r2SCAN+rVV10 gives (Na, Sc)-codoped w-ZnO with Na on 8.33% and Sc on 8.33% of cation sites (no applied stress, one SQS realization with cell contents Zn40Na4Sc4O48) an average Born effective charge of O perpendicular to the c axis of -2.07 e and an average Born effective charge of O along the c axis of -2.12 e.